Computed values

Within DFT-PBE, Cs<sub>2</sub>Ni<sub>3</sub>ZrF<sub>12</sub> (space group R-3m) is found to have a formation enthalpy of -2.53 eV per atom.